Compound & System & Functional & Remark & IIR per cell (E ⊥ surface) [km/mol] \\
\hline
uncovered (111) face of rhodium & band of the Rh-O stretch of O bonded to Mo and Rh (one mode per cell) at the reacting site after the step MoO2Cl* → MoO2* + Cl* (earlier: MoO2Cl2 dissociates at its bond to Cl), 1.0 nm² cell & r2SCAN+rVV10 & not checked against measurements; the product may have lower forms & 5.7 \\
NH2/NH-terminated β-Si3N4(0001) (6.0 NH2 nm⁻², 6.0 NH nm⁻²) & band of the symmetric N-H stretch of NH2 bonded to Hf and Si (one mode per cell) at the reacting site after the step N-Hf(NH2)(NMe2)2* + NH3 → N-Hf(NH2)2(NMe2)* + HNMe2 (earlier: Hf(NMe2)4 binds at N-H and loses NMe2 as HNMe2, then NH3 replaces the grafted group's NMe2 with NH2, releasing HNMe2), 1.5 nm² cell & rev-vdW-DF2 & not checked against measurements; the product may have lower forms & 0.0 \\
clean Si(111)-(2×2) adatom surface & band of the antisymmetric Si-H stretch of SiH3 bonded to Si (2 modes per cell) at the reacting site after the step SiH4(g) → SiH3* + H* (at an adatom and the nearest rest atom (bare Si and bare Si)), 1.5 nm² cell & DFT-PBEsol & not checked against measurements; the product may have lower forms & 0.1 \\
α-cristobalite SiO2(101) with 4.9 single silanols per nm² & band of the symmetric Hf-O stretch of O bonded to two Hf (mixed with the Hf-N stretch of N bonded to two C and Hf; Hf-O stretch of OH bonded to two Hf; one mode per cell) at the reacting site after the step Hf-O-H* + Hf(NMe2)4 → Hf-O-Hf(NMe2)3* + HNMe2 (earlier: HfCl4 binds at O-H and loses Cl as HCl, then H2O replaces the grafted group's Cl with OH, releasing HCl (three times)), 1.6 nm² cell & rev-vdW-DF2 & not checked against measurements; the product may have lower forms & 0.6 \\
uncovered (0001) face of ruthenium & band of the skeletal bend at Mo bonded to five F and three Ru (mixed with the skeletal bend at Ru bonded to F and 9 Ru; one mode per cell) at the reacting site after the step MoF6 → MoF5* + F*, 1.0 nm² cell & DFT-PBEsol & not checked against measurements; the product may have lower forms & 0.0 \\
(-111) facet of monoclinic HfO2 hydroxylated to 2.3 terminal and 2.3 bridging OH sites per nm² & band of the symmetric Hf-O stretch of OH bonded to two Hf (mixed with the bend of OH bonded to two Hf; Hf-O stretch of OH bonded to two Hf; 2 modes per cell) at the reacting site before the step O-H* + O-HfCl3* → (O)2HfCl2* + HCl (earlier: HfCl4 binds at O-H and loses Cl as HCl), 1.3 nm² cell & DFT-PBEsol & not checked against measurements; less sure, as it couples to atoms that were held & 31 \\
otherwise H-covered Ge(110) & band of the bend of H bonded to Ge and Si (the lower in wavenumber of 2 such; one mode per cell) at the reacting site after the step SiH3* → SiH* + H2(g) (at two bonded surface atoms (Ge-SiH3 and Ge-H)), 1.4 nm² cell & DFT-PBEsol & not checked against measurements; the product may have lower forms & 0.1 \\
hydroxylated α-Al2O3(0001), with 15.3 bridging OH per nm² & band of the bend of OH bonded to two Al (the highest in wavenumber of 3 such; one mode per cell) at the reacting site after the step O-SiMe3* + TiCl4 → O-TiCl3* + SiMe3Cl (earlier: SiMe3(NMe2) binds at O-H and loses NMe2 as HNMe2), 1.4 nm² cell & r2SCAN+rVV10 & not checked against measurements; the product may have lower forms & 31 \\